Formula, Space group, Case, Functional, Result
orthorhombic Cu2 Se1 Te2 Ti1, Cmc2₁, uniaxial strain ∥ [010]: -0.5%, DFT (r2SCAN), distance from tellurium to the furthest atom in its first coordination sphere 2.911 angstrom
Cs2CaMn2Te4, C2/m, +0.8% biaxial strain in the (010) plane, DFT (r2SCAN), distance from tellurium to the furthest atom in its first coordination sphere 2.796 angstrom; εzz (z normal to the (010) plane) -0.480 %
orthorhombic Hg2 S4 Te1 Zn3, Imm2, ε_biax = -1.6% in the (001) plane, DFT (r2SCAN), distance from tellurium to the furthest atom in its first coordination sphere 2.781 angstrom; εzz (z normal to the (001) plane) 2.109 %
monoclinic Ge2 Se3 Sn4 Te3, P2/m, 4 GPa, DFT (r2SCAN), distance from tellurium to the furthest atom in its first coordination sphere 3.103 angstrom; volumetric strain -6.603 %